First-principles data

Q: What does optB88-vdW//rev-vdW-DF2 give for the reaction Hf(CH3O)(MeCp)(CH3)* → Hf(CH3O)(CH3)* + (MeCp)* on Si-terminated HfSi(210) (axes b < c < a) (remark: this method puts whole depositions too far uphill)?
A: The ΔrE for separately adsorbed species is 1.02 eV.

Q: What does optB88-vdW//rev-vdW-DF2 give for the reaction Al(CH3CH(CH2)CH3)3Cl* + Co(tmeda)Cl* → Co(CH3CH(CH2)CH3)(tmeda)Cl* + Al(CH3CH(CH2)CH3)2Cl* on Al/Co-terminated CoAl(110) (tmeda: tetramethylethylenediamine) (remark: this method puts whole depositions too far uphill; a bond is so stretched that an adsorbate may be little more than its pieces)?
A: The ΔrE for separately adsorbed species is -0.22 eV.

Task: estimate the rev-vdW-DF2 result for the elementary step SiH3Cl* → SiH3* + Cl* on the Si-terminated (110) surface of Mo3Si at a preadsorbed Si coverage of 8.9 nm⁻² (in-plane cell area 1.35 nm²) (remark: not checked against measurements).
Answer: ΔrE for separately adsorbed species -0.83 eV

Q: What does rev-vdW-DF2 give for decomposition of adsorbed SiH3SiHSiH3 to adsorbed SiH3SiH and adsorbed SiH3 on Si/Ti-terminated Ti5Si3(0001) (remark: not checked against measurements; the program warned about an electronic state)?
A: The ΔrE for separately adsorbed species is -1.16 eV.

Task: estimate the r2SCAN+rVV10 result for the reaction PH2* → PH* + H* (decomposition of an adsorbed fragment; the group's H moves to a surface Si atom that is three or more bonds from its site, and its P atom bonds to a surface Si atom that is bonded to its site) at two neighbouring rebonded atoms at a step's foot (Si-PH2 and Si-H) on stepped Si(001)-(2×1) (rebonded SB steps, otherwise clean) (A = 4.73 nm² per surface cell) (remark: not checked against measurements; a bare dimer is flat rather than buckled in some state; the steps were kept buckled, though a level form with spins is lower in some methods).
Answer: ΔrE -0.71 eV

Task: estimate the rev-vdW-DF2 on r2SCAN+rVV10 geometries result for the reaction Hf-O + NH3 → Hf-NH2 + H-O of one molecule with one Hf-O bond in Hf2Si2O5N2 with an amorphous structure (scission of one 1.96 Å bond chosen for its low-energy product, with 6 O around the attacked hafnium and 2 Hf subtending 147° at the leaving oxygen) (remark: the same calculation in r2SCAN+rVV10 missed its lab check on reaction energies; a learned potential made the glass; other bonds change too; the search is unsure in glasses with a metal; the attacked bond doesn't fully break).
Answer: reaction energy relative to the gas-phase molecule and the pristine glass (negative = exothermic) -1.41 eV

Q: What does rev-vdW-DF2 give for the reaction cyclo[C(CCHO)CCHCHCH]* → cyclo[C(CCH)CCHCHCH]* + O* on Rh(211) precovered with 15.0 O per nm² (in-plane cell area 1.07 nm²) (remark: not checked against measurements; the surface itself rearranges; the layer rearranges into a higher form than its reference, and a lower one may exist; the search may have missed a lower arrangement of the layer)?
A: The ΔrE for separately adsorbed species is 1.67 eV.

Task: estimate the r2SCAN+rVV10//rev-vdW-DF2 result for the reaction Al(CH3)3* → Al(CH3)2* + CH3* on Al/Sc-terminated Al3Sc(111) precovered with 2.5 (MeCp) per nm² (in-plane cell area 2.03 nm²) (remark: this method puts whole depositions too far uphill; the surface itself rearranges; may include a further rebuilding of the surface).
Answer: ΔrE for separately adsorbed species -0.17 eV

Q: What does rev-vdW-DF2//r2SCAN+rVV10 give for the reaction O-H* + (O)2Zr(NEtMe)2* → (O)3Zr(NEtMe)* + HNEtMe (later ligand exchange; following O-H* + Zr(NEtMe)4 → O-Zr(NEtMe)3* + HNEtMe and then O-H* + O-Zr(NEtMe)3* → (O)2Zr(NEtMe)2* + HNEtMe; the grafted Zr is bonded to two O of the surface) on amorphous SiO2 with a surface OH density of 4.1 nm⁻² (in-plane supercell area of 1.45 nm²) (remark: not checked against measurements; may be largely strain; one patch of a glass that a learned potential made)?
A: The reaction energy to the separated products is 0.33 eV, the reaction energy to the adsorbed products, before desorption is -0.52 eV and the desorption energy of the gas-phase product is 0.85 eV.

Q: What does ωB97M-V//r2SCAN+rVV10 give for the reaction CH3* + H* → CH4(g) (recombinative desorption) at two bonded surface atoms (Ga-CH3 and Bi-H) on otherwise adsorbate-free GaAs(110) surface (A = 1.35 nm² per surface cell) (remark: not checked against measurements)?
A: The reaction energy to the separated products is -0.72 eV, the reaction energy to the adsorbed products, before desorption is -0.93 eV and the desorption energy of the gaseous product is 0.21 eV.

Task: estimate the RPBE//rev-vdW-DF2 result for the reaction N2O* → NO* + N* on Ru(0001) precovered with 5.9 CH3 per nm² (1.02 nm² cell) (remark: not checked against measurements).
Answer: ΔrE for separately adsorbed species -2.00 eV

Q: What does rev-vdW-DF2//r2SCAN+rVV10 give for the etch step Cl2(g) → 2 Cl (each on 2 Mo) (Cl2 breaking its Cl-Cl bond) on bare (001) surface of β-Mo2N (surface area of 1.44 nm² per cell) (remark: not checked against measurements; its electronic state is in doubt; r2SCAN+rVV10's magnetism here may be an artefact; the surface is metastable, as it has a lower form)?
A: The reaction energy from the separated reactants to the product is -5.43 eV.

Task: estimate the RPBE//r2SCAN+rVV10 result for the etch step (*N)SiF3 + HF(g) → *NH + SiF4(g) (HF breaking the last Si-N back bond, with a neighbouring group of the surface as the proton's relay; once the site has reacted with 2 HF) on amorphous Si3N4 with 4.3 NH2 and 4.3 NH per nm² (at the Si that starts bonded to F at 1.58, F at 1.58, F at 1.58 and N at 1.67 Å, whose 1.67 Å bond breaks, 1.16 nm² cell) (remark: not checked against measurements; its edge-sharing tetrahedra may be unusually reactive; one patch of a glass that a learned potential made; one site of one small amorphous model; the surface is metastable, as it has a lower form).
Answer: reaction energy from separated reactants to separated products -0.40 eV

Q: What does HSE06-D3(BJ)//r2SCAN+rVV10 give for the etch step Br(g) → Br (on its neighbour Ge), with none of the surface's bonds parted (the first reaction of Br• near the Ge-Ge back bond of (*Ge)GeBr3; once the site has reacted with 2 HBr) on H-terminated Ge(100)-(2×1), one H per dimer atom (surface area of 1.28 nm² per cell) (remark: not checked against measurements; its electronic state is in doubt; without the halogen atom's spin-orbit coupling)?
A: The reaction energy from the separated reactants to the product is -0.71 eV.

Q: What does RPBE//rev-vdW-DF2 give for the reaction Ti(CH2)(CH3)Cp2* → Ti(CH3)Cp2* + CH2* on N/Ti-terminated TiN(100) (remark: this method puts whole depositions too far uphill)?
A: The ΔrE for separately adsorbed species is 1.31 eV.

Task: estimate the optB88-vdW//rev-vdW-DF2 result for the reaction CHCHC* → CHC* + CH* on Al-terminated D023-ZrAl3(110) (remark: not checked against measurements).
Answer: ΔrE for separately adsorbed species 0.48 eV